First-principles data

- Co2GeO4 in I-42d: r2SCAN density 5.00 g/cm³, energy above competing phases 54 meV/atom, cohesive energy 4.94 eV/atom
- L12 CrPt3 in Pm-3m: r2SCAN density 17.85 g/cm³, cohesive energy 5.47 eV/atom, states at Fermi level 1.25 per eV per atom
- rhombohedral GaReI₆ in #160: r2SCAN+rVV10 density 4.87 g/cm³, energy above competing phases 58 meV/atom, cohesive energy 2.72 eV/atom
- Pd12Ag6Hg14Cd15S10 in P-4m2: r2SCAN+rVV10 density 9.64 g/cm³, energy above competing phases 52 meV/atom, cohesive energy 2.72 eV/atom, states at Fermi level 0.18 per eV per atom
- monoclinic NbVS₆ in #6: r2SCAN+rVV10 density 3.76 g/cm³, energy above competing phases 29 meV/atom, cohesive energy 4.64 eV/atom
- triclinic Ba₂TaO₅ in #2: r2SCAN density 7.20 g/cm³, energy above competing phases 38 meV/atom, cohesive energy 6.30 eV/atom
- cubic Mn₃SiB in #221: r2SCAN density 5.26 g/cm³, energy above competing phases 362 meV/atom, cohesive energy 4.14 eV/atom, states at Fermi level 0.48 per eV per atom
- orthorhombic SrCoMnN₂ in #63: r2SCAN density 5.84 g/cm³, energy above competing phases 107 meV/atom, cohesive energy 4.43 eV/atom, states at Fermi level 0.39 per eV per atom
- orthorhombic Y₂MoN₄ in #62: r2SCAN density 5.28 g/cm³, energy above competing phases 8 meV/atom, cohesive energy 6.07 eV/atom
- CaOs2O6 in Pmc21: r2SCAN density 7.96 g/cm³, cohesive energy 5.56 eV/atom
- monoclinic Ni₂TiTe₃ in #11: r2SCAN+rVV10 density 6.73 g/cm³, cohesive energy 4.18 eV/atom, states at Fermi level 0.28 per eV per atom
- BaCrMoTe4 in Pnma: r2SCAN density 6.37 g/cm³, energy above competing phases 116 meV/atom, cohesive energy 3.65 eV/atom